DFT results

Calculations on LaMnNiGe2 (space group I-4m2, #119) with r²SCAN (remark: metallic, and in good metals electrons carry most of the heat) yield a K/G of 1.91, a longitudinal wave speed cL of 4.86 km/s, a vt of 2.70 km/s, an average elastic wave velocity vm of 3.01 km/s, a TD of 339 K and a theoretical minimum κL of 0.82 W m-1 K-1.
Calculations on Cu5Zn2Si (space group I4/mmm) with r²SCAN (remark: metallic, and in good metals electrons carry most of the heat) yield a K/G of 3.48, a longitudinal wave speed cL of 4.97 km/s, a vt of 2.27 km/s, an average elastic wave velocity vm of 2.55 km/s, a TD of 332 K and a theoretical minimum κL of 1.0 W m-1 K-1.
Calculations on AuTi4N3 (space group P63/mmc) with r²SCAN (remark: metallic, and in good metals electrons carry most of the heat) yield a K/G of 2.00, a longitudinal wave speed cL of 6.99 km/s, a vt of 3.83 km/s, an average elastic wave velocity vm of 4.27 km/s, a TD of 565 K and a theoretical minimum κL of 1.6 W m-1 K-1.
With r2SCAN+rVV10, we obtain for Al2AsSe4 (space group P4/nnc, #126) a K/G of 1.29, a longitudinal wave speed cL of 3.82 km/s, a vt of 2.36 km/s, an average elastic wave velocity vm of 2.60 km/s, a TD of 265 K and a theoretical minimum κL of 0.56 W m-1 K-1.
With r2SCAN+rVV10, we obtain for 2H-molybdenum disulphide (space group P6_3/mmc, #194) a K/G of 1.46, a longitudinal wave speed cL of 4.75 km/s, a vt of 2.84 km/s, an average elastic wave velocity vm of 3.14 km/s, a TD of 356 K and a theoretical minimum κL of 0.84 W m-1 K-1. In the lab, MoS2 (P63/mmc) shows a longitudinal speed of sound of 3.9 km/s (molybdenite), a transverse speed of sound of 1.85 km/s (molybdenite) and a Debye temperature of 290 K.
Calculations on CuMoO4 (copper(II) molybdate) (space group P-1, #2) with r²SCAN yield a K/G of 2.38, a longitudinal wave speed cL of 5.07 km/s, a vt of 2.63 km/s, an average elastic wave velocity vm of 2.94 km/s, a TD of 375 K and a theoretical minimum κL of 1.1 W m-1 K-1.
Calculations on BaV2TeO8 (space group P2_1/c, #14) with r²SCAN yield a K/G of 1.89, a longitudinal wave speed cL of 3.91 km/s, a vt of 2.18 km/s, an average elastic wave velocity vm of 2.42 km/s, a TD of 292 K and a theoretical minimum κL of 0.75 W m-1 K-1.
With r2SCAN+rVV10, we obtain for La5AsSe4 (space group I4/mmm, #139) (remark: metallic, and in good metals electrons carry most of the heat) a K/G of 1.97, a longitudinal wave speed cL of 4.45 km/s, a vt of 2.45 km/s, an average elastic wave velocity vm of 2.73 km/s, a TD of 267 K and a theoretical minimum κL of 0.56 W m-1 K-1.
With r²SCAN, we obtain for CrMn3Co4 (space group I4/mmm, #139) (remark: metallic, and in good metals electrons carry most of the heat) a K/G of 1.53, a longitudinal wave speed cL of 6.15 km/s, a vt of 3.63 km/s, an average elastic wave velocity vm of 4.03 km/s, a TD of 526 K and a theoretical minimum κL of 1.4 W m-1 K-1.
Calculations on La8CN3 (space group C2/m, #12) with r2SCAN+rVV10 (remark: metallic, and in good metals electrons carry most of the heat) yield a K/G of 3.36, a longitudinal wave speed cL of 3.16 km/s, a vt of 1.46 km/s, an average elastic wave velocity vm of 1.64 km/s, a TD of 165 K and a theoretical minimum κL of 0.38 W m-1 K-1.
With r²SCAN, we obtain for NaBeB3O6 (space group Pna2_1, #33) a K/G of 1.63, a longitudinal wave speed cL of 4.81 km/s, a vt of 2.79 km/s, an average elastic wave velocity vm of 3.10 km/s, a TD of 418 K and a theoretical minimum κL of 1.2 W m-1 K-1.
Calculations on Y3Hf3TaN8 (space group R-3m, #166) with r²SCAN (remark: metallic, and in good metals electrons carry most of the heat) yield a K/G of 1.38, a longitudinal wave speed cL of 6.69 km/s, a vt of 4.07 km/s, an average elastic wave velocity vm of 4.49 km/s, a TD of 565 K and a theoretical minimum κL of 1.5 W m-1 K-1.
With r²SCAN, we obtain for La2PdAl (space group P4/mmm, #123) (remark: metallic, and in good metals electrons carry most of the heat) a K/G of 3.03, a longitudinal wave speed cL of 3.66 km/s, a vt of 1.75 km/s, an average elastic wave velocity vm of 1.97 km/s, a TD of 198 K and a theoretical minimum κL of 0.45 W m-1 K-1.
With r²SCAN, we obtain for Sc5Ni9Si7 (space group P-6, #174) (remark: metallic, and in good metals electrons carry most of the heat) a K/G of 1.87, a longitudinal wave speed cL of 6.92 km/s, a vt of 3.87 km/s, an average elastic wave velocity vm of 4.31 km/s, a TD of 538 K and a theoretical minimum κL of 1.4 W m-1 K-1.
With r²SCAN, we obtain for skutterudite CeRu4Sb12 a K/G of 1.74, a longitudinal wave speed cL of 4.71 km/s, a vt of 2.68 km/s, an average elastic wave velocity vm of 2.98 km/s, a TD of 309 K and a theoretical minimum κL of 0.68 W m-1 K-1.
With r²SCAN, we obtain for Ta3Ga2C (space group P4_132, #213) (remark: metallic, and in good metals electrons carry most of the heat) a K/G of 1.85, a longitudinal wave speed cL of 5.34 km/s, a vt of 2.99 km/s, an average elastic wave velocity vm of 3.33 km/s, a TD of 407 K and a theoretical minimum κL of 1.1 W m-1 K-1.
With r²SCAN, we obtain for MnCu8 (space group I4/mmm, #139) (remark: metallic, and in good metals electrons carry most of the heat) a K/G of 2.74, a longitudinal wave speed cL of 5.05 km/s, a vt of 2.50 km/s, an average elastic wave velocity vm of 2.81 km/s, a TD of 367 K and a theoretical minimum κL of 1.1 W m-1 K-1.
Calculations on AgSbSe2 (space group C2/c) with r²SCAN yield a K/G of 2.40, a longitudinal wave speed cL of 2.96 km/s, a vt of 1.53 km/s, an average elastic wave velocity vm of 1.72 km/s, a TD of 175 K and a theoretical minimum κL of 0.39 W m-1 K-1. Experimentally, AgSbSe2 (Fm-3m) has a Debye temperature of 175 K.
With r2SCAN+U, we obtain for Ag4FeF8 (space group C2/m, #12) (remark: metallic, and in good metals electrons carry most of the heat) a K/G of 3.74, a longitudinal wave speed cL of 3.10 km/s, a vt of 1.37 km/s, an average elastic wave velocity vm of 1.55 km/s, a TD of 181 K and a theoretical minimum κL of 0.50 W m-1 K-1.
Calculations on Ca2Ir3Si5 (space group C2/c) with r²SCAN (remark: metallic, and in good metals electrons carry most of the heat) yield a K/G of 1.92, a longitudinal wave speed cL of 5.69 km/s, a vt of 3.15 km/s, an average elastic wave velocity vm of 3.51 km/s, a TD of 410 K and a theoretical minimum κL of 1.0 W m-1 K-1.
Calculations on Sc6C2Bi3 (space group I4/mmm) with r²SCAN (remark: metallic, and in good metals electrons carry most of the heat) yield a K/G of 1.71, a longitudinal wave speed cL of 4.61 km/s, a vt of 2.64 km/s, an average elastic wave velocity vm of 2.94 km/s, a TD of 313 K and a theoretical minimum κL of 0.71 W m-1 K-1.
Calculations on VPd6Zn (space group P4/mmm, #123) with r²SCAN (remark: metallic, and in good metals electrons carry most of the heat) yield a K/G of 2.73, a longitudinal wave speed cL of 4.96 km/s, a vt of 2.46 km/s, an average elastic wave velocity vm of 2.76 km/s, a TD of 337 K and a theoretical minimum κL of 0.93 W m-1 K-1.
Calculations on RbAu(SO4)2 (space group P-1, #2) with r²SCAN yield a K/G of 1.90, a longitudinal wave speed cL of 2.95 km/s, a vt of 1.64 km/s, an average elastic wave velocity vm of 1.83 km/s, a TD of 222 K and a theoretical minimum κL of 0.57 W m-1 K-1.
Calculations on HfRh7As2 (space group I4/mmm, #139) with r²SCAN (remark: metallic, and in good metals electrons carry most of the heat) yield a K/G of 2.49, a longitudinal wave speed cL of 5.44 km/s, a vt of 2.78 km/s, an average elastic wave velocity vm of 3.11 km/s, a TD of 374 K and a theoretical minimum κL of 0.99 W m-1 K-1.
With r²SCAN, we obtain for Y5Pd2As (space group I4/mcm, #140) (remark: metallic, and in good metals electrons carry most of the heat) a K/G of 3.39, a longitudinal wave speed cL of 4.04 km/s, a vt of 1.86 km/s, an average elastic wave velocity vm of 2.09 km/s, a TD of 214 K and a theoretical minimum κL of 0.51 W m-1 K-1.
With r²SCAN, we obtain for BeSe (beryllium selenide) (space group P4_2/mnm, #136) a K/G of 1.89, a longitudinal wave speed cL of 5.54 km/s, a vt of 3.09 km/s, an average elastic wave velocity vm of 3.44 km/s, a TD of 390 K and a theoretical minimum κL of 0.95 W m-1 K-1.
Calculations on Sc2Ir5GeB2 (space group P4/mbm, #127) with r²SCAN (remark: metallic, and in good metals electrons carry most of the heat) yield a K/G of 2.03, a longitudinal wave speed cL of 5.43 km/s, a vt of 2.96 km/s, an average elastic wave velocity vm of 3.30 km/s, a TD of 414 K and a theoretical minimum κL of 1.1 W m-1 K-1.
Calculations on Ti6Sb2P (space group P-62m) with r²SCAN (remark: metallic, and in good metals electrons carry most of the heat) yield a K/G of 2.14, a longitudinal wave speed cL of 5.97 km/s, a vt of 3.20 km/s, an average elastic wave velocity vm of 3.58 km/s, a TD of 411 K and a theoretical minimum κL of 1.0 W m-1 K-1.
With r2SCAN+rVV10, we obtain for Cs2PbCl6 (space group Fm-3m) a K/G of 1.83, a longitudinal wave speed cL of 2.56 km/s, a vt of 1.44 km/s, an average elastic wave velocity vm of 1.60 km/s, a TD of 152 K and a theoretical minimum κL of 0.31 W m-1 K-1.
With r²SCAN, we obtain for Ni6AlSi (space group P4/mmm, #123) (remark: metallic, and in good metals electrons carry most of the heat) a K/G of 2.59, a longitudinal wave speed cL of 6.47 km/s, a vt of 3.27 km/s, an average elastic wave velocity vm of 3.66 km/s, a TD of 495 K and a theoretical minimum κL of 1.5 W m-1 K-1.
With r²SCAN, we obtain for Sr10Al2ClF25 (space group Fd-3m, #227) a K/G of 2.02, a longitudinal wave speed cL of 5.35 km/s, a vt of 2.92 km/s, an average elastic wave velocity vm of 3.26 km/s, a TD of 398 K and a theoretical minimum κL of 1.0 W m-1 K-1.
With r²SCAN, we obtain for Sr5PtAu (space group P21/m) (remark: metallic, and in good metals electrons carry most of the heat) a K/G of 2.06, a longitudinal wave speed cL of 2.59 km/s, a vt of 1.41 km/s, an average elastic wave velocity vm of 1.57 km/s, a TD of 138 K and a theoretical minimum κL of 0.26 W m-1 K-1.